Computed values

r²SCAN predicts that TlNb(CN)3 (P-3m1) has a density of 4.25 g/cm³, an energy above competing phases of 618 meV/atom and a cohesive energy of 5.46 eV/atom. r²SCAN gives KTcCuH9 (P-6m2) a net moment of 0.00 μB/atom. GGA-PBE gives Mo4CrB14 (R-3m) (no spin) a volume of 8.3 Å³/atom. HSE gives NaP2N3F2 (Cm) an energy of formation of -1.40 eV/atom.